DFT results

ordered AlAs0.8Sb0.2 (I-4m2, #119), uniaxial strain ∥ [001]: +1%, transverse dimensions constant | PET-OMat-S+D3(BJ) (machine-learned potential) | strain energy: 0.748 meV/atom | tension-positive uniaxial stress: 0.996 GPa
NaCl, +1.6% biaxial strain parallel to (110) | PET-OMAD-S (machine-learned potential) | strain energy: 1.697 meV/atom | average in-plane normal stress (+ tensile, − compressive): 0.755 GPa
GaN, strained +6.75% in shear between [1-100] and [11-20] | LAK | strain energy: 20.79 meV/atom | τ: 7.875 GPa
Zn2SiO4 (I-42m), +1% uniaxial strain along [001], other dimensions held | MACE-MPA-0 (machine-learned potential) | strain energy: 0.498 meV/atom | tension-positive uniaxial stress: 1.237 GPa
wurtzite CdSe (P63mc), -0.5% biaxial strain in the (0001) plane | Stillinger-Weber (force field) | strain energy: 0.502 meV/atom | average in-plane normal stress (+ tensile, − compressive): -0.579 GPa
Cu2BaGeSe4 (I222, #23), +0.75% biaxial strain parallel to (001) | PBE0 | strain energy: 0.617 meV/atom | average in-plane normal stress (+ tensile, − compressive): 0.500 GPa
SnTi2ZrS8 (P2/m, #10), +1.5% biaxial strain parallel to (001) | r2SCAN+D3(BJ) | strain energy: 4.741 meV/atom | average in-plane normal stress (+ tensile, − compressive): 2.337 GPa
zircon-type LuVO4 (I41/amd), +2.4% uniaxial strain along [001], other dimensions held | GGA-PBEsol | strain energy: 6.742 meV/atom | tension-positive uniaxial stress: 6.867 GPa